Calculated properties

At the r²SCAN-D4//ωB97X-D3(BJ) level, the dissociation of ZrCl4(CO) into ZrCl3(CO) and Cl in the gas phase (remark: not checked against measurements) shows a bond dissociation energy at 0 K of 4.34 eV.
At the CCSD(T)//ωB97X-D3(BJ) level, the gas-phase dissociation ZrMe3 → ZrMe2 + CH3 (remark: not checked against measurements; a ground state's spin is unsure) shows a bond dissociation energy at 0 K of 3.22 eV.